* a-InGaZnO4 at a low density of 5.53 g/cm³, Zn atom (bonded to 4 O at 1.92 to 2.03 Å) (the lower in coupling of 2 such), melt-quench model no. 2, without defects: r2SCAN (remark: such values missed their lab check; a learned potential made the glass) ⁶⁷Zn quadrupolar coupling constant C_Q -16.2 MHz, asymmetry parameter η of the electric field gradient tensor 0.17